Computed values

Q: What does PBEsol give for hexagonal ordered Ba$_{0.5}$Sr$_{0.5}$Au$_{2}$ (P6/mmm, No. 191)?
A: The formation energy is -0.68 eV per atom.

Q: What does HSE06 give for orthorhombic TaCo$_{2}$B$_{4}$ (Immm, No. 71)?
A: The formation energy is -0.40 eV per atom.

Task: estimate the PET-OMat-S (machine-learned potential) result for CuPd2Sn (Fm-3m).
Answer: formation energy -0.40 eV per atom

Q: What does HSE06 give for orthorhombic V$_{3}$MoSi$_{2}$Ge$_{2}$ (Pmm2, No. 25)?
A: The formation energy is -0.22 eV per atom.

Q: What does r2SCAN+D4 give for cubic Ba$_{3}$SiO$_{5}$ (P-43m, No. 215)?
A: The formation energy is -3.11 eV per atom.

Q: What does PET-MAD-S 1.6 (machine-learned potential) give for monoclinic Sn$_{2}$SiGe$_{3}$ (Cm, No. 8)?
A: The formation energy is 0.06 eV per atom.

Q: What does PBEsol give for tetragonal NbVCu$_{2}$Ge$_{4}$ (P4mm, No. 99)?
A: The formation energy is -0.26 eV per atom.

Task: estimate the r2SCAN result for monoclinic BaSe$_{3}$ (C2/m, No. 12).
Answer: formation energy -1.15 eV per atom

Q: What does PET-OMat-S (machine-learned potential) give for tetragonal CuRhPt$_{4}$Al$_{6}$ (I4/mmm, No. 139)?
A: The formation energy is -0.84 eV per atom.

Task: estimate the HSE06 result for LiNbO3-type ZnGeO$_{3}$ (remark: doubtful: it includes the strain energy of another functional's geometry).
Answer: formation energy -1.61 eV per atom

Q: What does SevenNet-0+D3(BJ) (machine-learned potential) give for tetragonal ZnGa$_{2}$ZrN$_{4}$ (I-4, No. 82)?
A: The formation energy is -0.71 eV per atom.

Task: estimate the rVV10 result for Hf4AsPTe4 (C2/m).
Answer: formation energy -0.88 eV per atom